## H4AsF (P63mc)
PBEsol results
remark: doubtful
mean electron mass: 0.58 m_e

## ZnCdMgS3 (P3m1)
PBE+D3(BJ) results
mean electron mass: 0.19 m_e

## YAlO3 (R-3)
RPBE results
remark: doubtful
mean electron mass: 0.54 m_e

## SnTiBiLiO6 (R3), +1.5% axial strain in the [11-20] direction
PBEsol results
mean electron mass: 2.48 m_e

## CoIn2Ag3O6 (C2/m)
PBEsol results
mean electron mass: 0.41 m_e

## GeSi2 (P-3m1), +1% biaxial strain in the (0001) plane
LDA results
mean electron mass: 0.27 m_e

## LaYO3 (R-3c)
r2SCAN results
remark: doubtful
mean electron mass: 4.40 m_e

## ZrHf2Si3N8 (P1)
PBE results
remark: doubtful
mean electron mass: 1.04 m_e

## Ge2NBr (Pmn2_1), using the Ge2NCl cell parameters
GLLB-SC results
mean electron mass: 0.30 m_e

## SnZnCl6, 2D sheet, using the ZnGeCl6 cell parameters
PBEsol results
remark: doubtful
mean electron mass: 1.48 m_e

## ZrLi2F6 (P-31m), (0001)-plane biaxial strain: -1%
RPBE results
remark: doubtful
mean electron mass: 4.93 m_e

## ordered In0.6Al0.4P (I-4m2), (001)-plane biaxial strain: +1%
r2SCAN+D4 results
mean electron mass: 0.25 m_e

## InGa5N6 (P2/m), using the Sc5InN6 cell parameters
r2SCAN results
mean electron mass: 0.22 m_e

## ordered RbGeBr1.5I1.5 (Cm)
LAK results
mean electron mass: 0.08 m_e

## alpha-AlLiO2 (R-3m), (0001) biaxial strain, ε∥ = +1.5%, ε⊥ = 0
PBEsol+D3(BJ) results
mean electron mass: 0.50 m_e

## TiSiO4 (Cmmm)
PBE results
mean electron mass: 0.84 m_e

## cubic BAs (F-43m)
GFN1-xTB (tight binding) results
mean electron mass: 0.35 m_e

## Lu2Si3N4O3 (P-42_1m)
AM05 results
mean electron mass: 0.47 m_e

## ordered Ga0.5Al0.5As0.5Sb0.5 (I2_12_12_1)
r2SCAN results
mean electron mass: 0.14 m_e

## LiGeTaO5 (C2/c), +2.4% axial strain in the [010] direction
PBE results
mean electron mass: 1.03 m_e

## SnSiO4 (F-43m)
mBJ results
mean electron mass: 0.56 m_e

## α-Bi2O3, (010) biaxial strain, ε∥ = +3%, ε⊥ = 0
r2SCAN results
mean electron mass: 0.78 m_e

## ordered Mg0.2Zn0.8O (R3m)
PBE results
mean electron mass: 0.17 m_e

## MgZn4S5 (R3m), +3% biaxial strain in the (0001) plane, other dimensions held
LDA results
mean electron mass: 0.17 m_e

## SrCaTi2O6 (I-42m), +1.6% biaxial strain in the (001) plane
PBEsol results
remark: doubtful
mean electron mass: 1.33 m_e

## SnPbSSe (Amm2), +1.6% axial strain in the [100] direction
rev-vdW-DF2 results
remark: doubtful
mean electron mass: 0.13 m_e

## InB7N8 (Cmm2)
optB86b-vdW results
mean electron mass: 0.75 m_e

## BiScSr2O6 (C2/c)
vdW-DF-cx results
mean electron mass: 0.53 m_e

## AuYTl2Cl6 (Fm-3m)
PBE results
mean electron mass: 0.49 m_e

## ScBiAl2O6 (P-3m1)
r2SCAN results
mean electron mass: 0.46 m_e

## Al2GaP3 (Imm2)
r2SCAN+rVV10 results
remark: doubtful
mean electron mass: 0.33 m_e

## B4SbAs2P (P-42m)
LDA results
remark: doubtful
mean electron mass: 0.30 m_e